{"compound": "isolated In adatom on the bare AlN(10-10) surface", "method": "rev-vdW-DF2", "remark": "the same calculation in r2SCAN+rVV10 missed its lab check on barriers", "hopping barrier along the easiest diffusion direction [eV]": 0.093, "hopping diffusion barrier E_hop along the next-easiest direction after the easiest [eV]": 0.801}
{"compound": "fluorinated monoclinic HfO2(-111), with 18.3 F per nm²", "system": "F atom (bonded to H, and to Hf of the surface; donating an H bond to F) of intact adsorbed HF, coverage 0.76 per nm²", "method": "r2SCAN ΔSCF on r2SCAN+rVV10 geometries", "remark": "its lab check passed, but had no case like this; the surface is metastable, as it has a lower form; a bond of the surface opens", "F 1s binding energy (referenced to the vacuum level of the adsorbate-free surface, calibrated to one measured line) [eV]": 693.69}
{"compound": "α-cristobalite SiO2(101) with 4.9 Q3 silanols (single Si-OH) per nm²", "system": "reaction O-Sb(OEt)2* + Se(SiMe3)2 → O-Sb(OEt)(Se(SiMe3))* + SiMe3(OEt) (ligand swap with a co-reactant; following O-H* + Sb(OEt)3 → O-Sb(OEt)2* + EtOH; the grafted Sb is bonded to one O of the surface), 1.63 nm² simulation cell", "method": "RPBE//r2SCAN+rVV10", "remark": "not checked against measurements", "energy barrier measured from the adsorbed state [eV]": 1.22, "ΔETS with reactants at infinite separation as reference [eV]": 1.48, "Eb,rev referenced to the adsorbed products [eV]": 0.75}
{"compound": "H3PO4-aided water attack on the Si–H bond of Si(OSiH3)(SiH3)2–H in aqueous solution, modelling the native oxide of silicon", "system": "3 additional explicit H₂O, etchant at 1 mol L⁻¹, associative reaction path", "method": "B3LYP-D4/C-PCM", "remark": "this method missed its lab check", "free energy rise between the two structures that determine the ωB97M-V barrier (25 °C) [kJ mol⁻¹]": 111.8}
{"compound": "out-diffusion of boron at the (110) face of tungsten", "system": "1.8 B atoms/nm², from the most stable subsurface site within 2.15 Å of the surface to the most stable surface site", "method": "RPBE on rescaled rev-vdW-DF2 geometries", "remark": "not checked against measurements; a lower route may have been missed", "ZPE-uncorrected overall barrier [eV]": 1.37}
{"compound": "Si3H8* → SiH3SiH2SiH2* + H* step on Si-terminated t-MoSi2(112) at a CO precoverage of 9.7 nm⁻²", "system": "periodic surface cell of 1.24 square nanometres", "method": "harmonic transition-state theory on optB88-vdW//rev-vdW-DF2", "remark": "the same calculation in rev-vdW-DF2 missed its lab check on clean surfaces' barriers; the surface itself rearranges; the layer rearranges into a lower form than its reference; the layer has a lower arrangement that the search missed; counts from the reactant's rearranged layer; the top may be too high, as its layer is in a higher form than the reactant's; may include a further rebuilding of the surface", "log10 kf(200 °C) in s⁻¹": -6.4, "log10 kf(300 °C) in s⁻¹": -3.1, "log10 kf(400 °C) in s⁻¹": -0.8}
{"compound": "amorphous In-Ga-Zn oxide (In:Ga:Zn = 3:2:1)", "system": "O atom (bonded to 1 In, 1 Ga and 1 Zn; to 1 In, 2 Ga and 1 Zn without the defect; 2.69 Å from the defect) at interstitial H (charge +1; as a hydroxyl; nearest metals Ga at 2.5 Å, In at 2.6 Å, In at 2.7 Å, In at 2.8 Å and In at 2.8 Å)", "method": "r²SCAN", "remark": "such values missed their lab check; a learned potential made the glass; the sign means little, as η is near 1", "C_Q(¹⁷O) [MHz]": -3.53, "ηQ": 0.96}
{"compound": "hydroxylated monoclinic ZrO2(001), with 7.5 bridging OH per nm²", "system": "surface O atom (bonded to H and 2 Zr, and to Hf of the adsorbate; 0.2 Å above the adsorbate-free surface's top heavy atom) beside the adsorbed product of the step O-Hf(C5H5)(NMe2)2* + H2O → O-Hf(C5H5)(NMe2)(OH)* + HNMe2 (earlier: HfCp(NMe2)3 binds at O-H and loses NMe2 as HNMe2), coverage 0.93 per nm²", "method": "r2SCAN+rVV10", "remark": "the product may have lower forms", "O–H bond length [Å]": 0.96, "length of the shortest oxygen–zirconium bond [Å]": 2.29, "O-Zr bond length (max) [Å]": 2.37, "length of the O-Hf bond to the adsorbed species [Å]": 2.19}